Simulation summary

When an O vacancy with 2 N in place of 2 O beside it near the interface of orthorhombic Hf0.5Zr0.5O2(100) on amorphous Al2O3 (0.0 angstroms inside the Al$_{2}$O$_{3}$ (amorphous) from interface 1) is calculated with r2SCAN (remark: one site in one model; the glass itself may hold the carrier; involves a charge at which two N have bonded as N2 or its anion; the defect moves or rebonds away from this site; a nearby site is lower; a lower state of another sort isn't counted; includes a wider rearrangement of the stack; its depth differs with its charge; the same calculation in HSE06 missed its lab check), the transition level above valence band of orthorhombic Hf0.5Zr0.5O2 (+6/+4) is 0.93 eV.
When an interface-adjacent O vacancy for o-Hf$_{0.5}$Zr$_{0.5}$O$_{2}$(100) on a-SiO$_{2}$ (within orthorhombic-phase Hf$_{0.5}$Zr$_{0.5}$O$_{2}$ at a distance of 3.0 Å from interface 1) is calculated with r2SCAN (remark: one site in one model; a nearby site is lower; a lower state of another sort isn't counted; the same calculation in HSE06 missed its lab check), the transition level above valence band of orthorhombic Hf0.5Zr0.5O2 (+2/+1) is 3.28 eV.